Task: estimate the r2SCAN on r2SCAN+rVV10 geometries result for an unsupported 6-cation-layer HfO2 (-111) slab cleaved from the monoclinic P21/c phase (2×1 cell, bare, doped with 2 Al for Hf and 1 O vacancy per 87 Å² cell, dopants in the second cation layer) (remark: the same calculation in r2SCAN+rVV10 missed its lab check).
Answer: energy of segregation from the centre of the film (negative if exothermic) -0.179 eV per Al

Q: What does r2SCAN+rVV10 give for an unsupported 6-cation-layer ZrO2 (-111) slab cleaved from the monoclinic P21/c phase (bare, doped with 1 Al for Zr and 1 interstitial H per 44 Å² cell, dopants in the second cation layer) (remark: this method missed its lab check)?
A: The energy of segregation from the centre of the film (negative if exothermic) is -0.241 eV per Al.